Simulation summary

According to r2SCAN+rVV10, the reaction H* + H* → H2(g) (recombinative desorption) at the two atoms of one dimer (Si-H and Si-H) on otherwise clean Si(001)-2×1, calculated in a cell of four dimers (lateral cell area of 1.18 nm²) has a zero-point correction to the activation barrier of -0.10 eV and a zero-point correction to the reaction energy (to the separated products) of -0.16 eV. At the ωB97M-V//ωB97X-D3(BJ) level, gaseous Ga(OEt)2 (name: diethoxogallium) shows a Ga 4s share of the extra electron's orbital in the relaxed anion of 43 %, a O 2p share of the extra electron's orbital in the relaxed anion of 23 %, a Ga 4p share of the extra electron's orbital in the relaxed anion of 23 % and a root-mean-square radius of the extra electron's orbital in the relaxed anion of 1.9 Å. At the r2SCAN+rVV10 level, the reaction O-H* + AlMe2(OiPr) → O-AlMe(OiPr)* + CH4 (first ligand exchange) on amorphous Ta2O5 with 4.7 OH per nm² (1.27 nm² cell) (remark: one patch of a glass that a learned potential made) shows a zero-point correction to the adsorption energy before reaction of 0.02 eV and a zero-point correction to the reaction energy (from the separated reactants to the separated products) of 0.00 eV. According to r2SCAN+rVV10//rev-vdW-DF2, SiCl2F2_ads → SiClF2_ads + Cl_ads on silicon-terminated TaSi2(10-12) (remark: not checked against measurements) has a reaction energy (each species adsorbed separately) of -0.95 eV. According to r2SCAN+rVV10, Hf0.5Zr0.5O2:La (Pca2₁, 6.25% cation-site substitution, 1.56% of O sites vacant for charge balance) ((111) layer strained biaxially by -3%, random alloy modelled by a single Hf15Zr15La2O63 SQS, no domain walls, long axis as 1 and polarization direction as 3, fluorite taken as the nonpolar reference) (remark: not checked against measurements) has an elastic constant C11 of 405 GPa, an elastic constant C22 of 378 GPa, an elastic constant C33 of 380 GPa, an elastic constant C23 of 131 GPa, an elastic constant C13 of 142 GPa and an elastic constant C12 of 170 GPa. According to hybrid DFT (HSE06), the v_Si-Ga_Si associate in zinc blende Si0.5Ge0.5 (ordered-alloy cell, N↑ − N↓ equivalent to 0 μB with defect charge +1 and 1 μB with defect charge 0) (remark: the same atoms are lower as another defect) has a transition level above valence band (+1/0) of 0.10 eV and a transition level below conduction band (+1/0) of 0.99 eV. According to scalar-relativistic r2SCAN, a two-atom system of uncharged Ca and V in free space (state: lowest found, energy reference: free atoms) (remark: not checked against measurements; r2SCAN's free V atom has a configuration that isn't the lowest in CCSD(T)) has an interaction energy (2.4 Å apart) of -0.708 eV. According to rev-vdW-DF2 + harmonic transition-state theory, penetration of atomic carbon into the silicon-terminated (110) surface of Mo3Si (C at 1.5 at./nm², from its strongest binding site on the surface to its strongest within 2.15 Å below it) (remark: not checked against measurements) has a log10 of the rate constant in s⁻¹ (200 °C) of 6.1, a log10 of the rate constant in s⁻¹ (300 °C) of 7.2 and a log10 of the rate constant in s⁻¹ (400 °C) of 8.1. At the r2SCAN+rVV10 level, the etch step (*O)3SiF + HCl(g) → (*O)2SiClF + *OH (HCl breaking the Si-O back bond) on amorphous SiO2 surface with 1.4 free OH/nm² (Si site with initial bond lengths Si-F 1.58 Å and Si-O 1.62, 1.64, 1.66 Å, breaking the 1.66 Å bond, 1.45 nm² cell) (remark: one patch of a glass that a learned potential made; one site of one small amorphous model; the surface is metastable, as it has a lower form) shows a change in the cell's outward dipole (with the products adsorbed, from the surface before the step) of 0.04 e Å. According to hybrid DFT (HSE06), wurtzite Al0.75Sc0.25N carrying Si on the cation sublattice at 8.33% site occupancy and C on the anion sublattice at 8.33% site occupancy (cell and ions relaxed to zero stress, single Al32Sc12Si4C4N44 SQS cell) has a longitudinal sound speed along c at open circuit of 9.36 km/s. According to ωB97M-V/C-PCM//B3LYP-D4, the aqueous cleavage of the Si-O bond of SiH3-OH by F⁻ (3 further explicit waters, etchant at 1 mol/L, associative path) (remark: this method missed its lab check) has a Gibbs energy of the reactant complex relative to the separated reactants (25 °C) of 17.7 kJ/mol, a Gibbs energy of the first transition state relative to the separated reactants (Si-F forms, 25 °C) of 36.9 kJ/mol, a Gibbs energy of the intermediate relative to the separated reactants (adduct, 25 °C) of 20.8 kJ/mol and a Gibbs energy of the product complex relative to the separated reactants (25 °C) of 21.5 kJ/mol. At the r2SCAN+rVV10//rev-vdW-DF2 level, the surface reaction CH3C(CH)N_ads → CH3CN_ads + CH_ads over Ni(111) (remark: the same calculation in rev-vdW-DF2 missed its lab check) shows an activation barrier from the adsorbed reactant of 1.14 eV. According to r2SCAN + transition-state theory with r2SCAN vibrations, a v_Si center in titanium monosilicide (TiSi) (Pnma) (remark: this method missed its lab check on diffusion in compounds; uses lower magnetic states in which it wasn't relaxed) has a log10 of the defect's own diffusion coefficient in cm²/s at 300 °C (along c) of -26.5. According to HSE06 on r2SCAN geometries, an O atom (bonded to 1 In, 1 Ga and 1 Zn; 2.87 Å from the defect) at an O vacancy (charge +2; the missing O was bonded to 1 In, 1 Ga and 2 Zn; nearest metals Zn at 2.1 Å, Zn at 2.3 Å, In at 2.5 Å, Zn at 3.0 Å and Ga at 3.1 Å) in melt-quenched amorphous InGaZnO4 (quench rate 3 K/ps) (remark: such values missed their lab check; a learned potential made the glass; includes a lasting rearrangement of the glass) has a quadrupole coupling C_Q of ¹⁷O of 5.05 MHz. According to RPBE//rev-vdW-DF2, the H-transfer step from adsorbed C2H2 to the Mo(321) surface, C2H2* → CHC* + H* (remark: not checked against measurements) has a reaction energy (each species adsorbed separately) of -0.19 eV. At the ωB97M-V//ωB97X-D3(BJ) level, the gas-phase dissociation NbMe⁻ → Nb + CH3⁻ (remark: not checked against measurements; a ground state's spin is unsure) shows a dissociation energy at 0 K of 3.14 eV. According to r2SCAN+rVV10, Co6 cluster adsorbed on clean ZrN(100) (putative global minimum, unreacted with the surface) (remark: this method missed its lab check; the reference is hcp Co, though this method puts fcc lower) has an energy per atom relative to the bulk metal of 1.08 eV. At the ωB97M-V/C-PCM//B3LYP-D4 level, the aqueous-phase hydrolysis of the Sn-O linkage by water in the Sn(OH)3-OSn(OH)3 cluster representing SnO2 (1 further explicit water, in pure water, hydrolysis) (remark: this method missed its lab check; includes the metal's uptake of water; the metal may hold too few waters; forms with a further bridge, which can be much lower, were left out) shows a Gibbs energy of the reactant complex relative to the separated reactants (25 °C) of -44.0 kJ/mol, a Gibbs energy of the transition state relative to the separated reactants (Sn-O breaks, 25 °C) of -6.8 kJ/mol and a Gibbs energy of the product complex relative to the separated reactants (25 °C) of -0.6 kJ/mol. At the PBEsol on HSE06 geometries level, the N_i-N_i associate in 4H-silicon carbide (4H polytype, charge +1, spin 1/2, about C1 symmetry, nucleus: N with 2 C at 1.42 to 1.43 Å and 1 Si at 1.67 Å, part of the defect and with the most spin) (remark: this charge is never the stable one) shows an isotropic ¹⁴N hyperfine coupling a of 4.74 MHz, an axial ¹⁴N hyperfine coupling b (A∥ = a + 2b) of 10.2 MHz, a quadrupole coupling eQVzz/h of ¹⁴N of 3.20 MHz and a net spin on the atom (in its Voronoi cell) of 0.178 electrons. According to r2SCAN-D4//ωB97X-D3(BJ), the gas-phase dissociation InMe2(dmp) → InMe2 + dmp (dmp: 3-dimethylaminopropyl) (remark: not checked against measurements) has a bond dissociation energy at 0 K of 2.94 eV. According to DFT (r2SCAN), Rh-Si divacancy in rhodium silicide (RhSi) (Pnma) (remark: not checked against measurements; a lower path may exist) has a migration volume (along b) of -1.8 Å³, a Vineyard attempt frequency (along b) of 220 THz and a magnitude of the saddle's imaginary frequency (along b) of 2.7 THz. According to r2SCAN + SOC, CsCl-type IrAl (remark: not checked against measurements) has a ballistic conductance per area (across the (001) plane) of 0.306 ×10¹⁵ S/m², a ballistic conductance per area (across the (110) plane) of 0.291 ×10¹⁵ S/m², a ballistic conductance per area (across the (111) plane) of 0.293 ×10¹⁵ S/m² and a ballistic conductance per area (mean over all planes) of 0.295 ×10¹⁵ S/m². According to ωB97M-V//ωB97X-D3(BJ), O atom loss from gas-phase SO2I2⁻ to give SOI2⁻ (remark: not checked against measurements) has a dissociation energy at 0 K of 4.62 eV. According to B3LYP-D4/C-PCM with no outer waters, [RuF3(H2O)3]⁺(aq) (triplet state, octahedral geometry) has a shortest bond length from Ru to F of 1.869 Å, a longest bond length from Ru to F of 1.913 Å, a shortest bond length from Ru to water of 2.027 Å and a longest bond length from Ru to water of 2.063 Å. At the ωB97X-D3(BJ) level, gaseous IrCp(C2H4)2⁺ (doublet, cation of: (cyclopentadienyl)bis(ethylene)iridium) shows a Hirshfeld spin population on each ethylene ligand of 0.12. According to binary-encounter-Bethe (BEB) theory on Hartree-Fock orbitals with an ωB97M-V threshold, gaseous SnF2I (name: difluoroiodotin) (remark: not checked against measurements) has a total electron-impact ionization cross section at 10 eV of 0.0233 Å², a total electron-impact ionization cross section at 12 eV of 0.440 Å², a total electron-impact ionization cross section at 15 eV of 1.67 Å², a total electron-impact ionization cross section at 20 eV of 3.73 Å², a total electron-impact ionization cross section at 30 eV of 6.71 Å² and a total electron-impact ionization cross section at 50 eV of 9.00 Å². At the r2SCAN+rVV10 level, a Cl atom (bonded to Ir of the surface) of reacted SiMe3Cl (split into C3H9Si (on O) and Cl (on Ir)) on (2×2) phase of fcc-site O on Ir(111) at 1/4 ML coverage (adsorbed at a surface density of 0.98 × 10¹⁴ per cm²) (remark: other products may be lower) shows a bond length Cl-Ir (to the surface) of 2.31 Å and a height above the adsorbate-free surface's top heavy atom of 1.1 Å. According to r2SCAN+rVV10, a surface Al atom (bonded to 6 Ru and 2 Al, and to N and Ta of the adsorbate; 0.2 Å above the adsorbate-free surface's top heavy atom) beside reacted Ta(NMe2)5 (split into C8H24N4Ta (on Al and Ru), C2H5N (on Al and Ru) and H (on Ru)) on clean RuAl(110) surface (adsorbed at a surface density of 1.00 × 10¹⁴ per cm²) (remark: other products may be lower) has a shortest bond length Al-Ru of 2.57 Å, a longest bond length Al-Ru of 2.75 Å, a shortest bond length Al-Al of 2.93 Å, a longest bond length Al-Al of 2.99 Å, a bond length Al-N (to the adsorbate) of 2.04 Å and a bond length Al-Ta (to the adsorbate) of 3.30 Å. According to r2SCAN+rVV10, the reaction H* + H* → H2(g) (recombinative desorption) at neighbouring atoms of two dimers in one row (Ge-H and Ge-H) on otherwise clean Ge(001)-2×1, strained by −3.0% in its plane (2.41 nm² cell) (remark: a state with two lone dangling bonds may have a lower, spin-polarized form) has a zero-point correction to the reaction energy (to the separated products) of -0.13 eV. At the r2SCAN+rVV10 on rescaled rev-vdW-DF2 geometries level, Al in place of one Si atom 0.6 Å below the Ni-terminated δ-Ni2Si(100) surface (axes b < a < c) (remark: the same calculation in rev-vdW-DF2 missed its lab check on pure metals; the clean slab may be magnetic) shows a substitution energy (Al taken from solid Al, Si returned to solid Si) of 0.48 eV. At the PW6B95-D3(BJ)//ωB97X-D3(BJ) level, the C6H5NH2···Si(OH)(OSiH3)3 reactant complex on the gas-phase pathway to H2O + Si(OSiH3)3(NHC6H5) (singlet; second reactant: a molecular model of a lone silanol; surface modeled: silica) (remark: not checked against measurements) shows an enthalpy at 298 K relative to the separated reactants of -34.3 kJ/mol. According to HSE06 on r2SCAN geometries, an O atom (bonded to 1 In and 2 Zn; 3.29 Å from the defect) at an O vacancy (charge 0; the missing O was bonded to 1 Ga and 2 Zn; nearest metals Zn at 1.6 Å, Ga at 1.6 Å, Zn at 2.2 Å, Zn at 2.6 Å and Ga at 3.3 Å) in a-In–Ga–Zn–O with cation ratio In:Ga:Zn = 1:3:6 (remark: such values missed their lab check; a learned potential made the glass) has a quadrupole coupling C_Q of ¹⁷O of 4.74 MHz.